DFT results

CuIn$_{3}$Se$_{5}$ (No. 1); HSE06; theoretical lowest direct bandgap 1.18 eV; theoretical E$_{gap}$ with SO coupling 1.12 eV; vs experiment: CuIn3Se5 (phase not stated): band gap 1.18 eV (ordered vacancy compound)